Calculated properties

## amorphous InGaZnO4 (cooled at 270 K/ps), O atom (bonded to 3 In and 1 Ga; 3.85 Å from the defect) at an O vacancy holding two H (charge +2; as one H on metal and a hydroxyl; the missing O was bonded to 1 In, 1 Ga and 2 Zn; nearest metals Ga at 1.8 Å, In at 2.1 Å, Zn at 2.4 Å, Zn at 2.5 Å and In at 3.5 Å)
DFT-r2SCAN results
remark: such values missed their lab check; a learned potential made the glass
oxygen-17 quadrupolar coupling C_Q: -2.45 MHz
asymmetry ηQ of the quadrupole coupling tensor: 0.54